DFT results

PoO2 (Fm-3m); B3LYP; net magnetic moment: 0.0 μB per atom
Mg3TiNi2 (Fd-3m); r2SCAN; net magnetic moment: 0.0 μB per atom